First-principles data

Formula & Method & Remark & Result \\
\hline
Pt-substitutional Ir in freestanding ML 1T-PtSe$_2$ & HSE06 hybrid DFT & a hybrid suits the metal reservoir poorly; a lower bound, as the guest's own compounds aren't counted; not checked against measurements & formation energy when neutral (Pt-rich, with Ir from fcc Ir) 0.91 eV; formation energy when neutral (Se-rich, with Ir from fcc Ir) -0.64 eV \\
Ta substitution at W paired with a neighbouring H adatom, free-standing 2D 2H-WSe$_2$ & r2SCAN+rVV10 & the same atoms are lower as another defect; a lower bound, as the guest's own compounds aren't counted; not checked against measurements & formation energy when neutral (W-rich, with Ta from bcc Ta and H from H2 gas) -0.15 eV; formation energy when neutral (Se-rich, with Ta from bcc Ta and H from H2 gas) -1.78 eV \\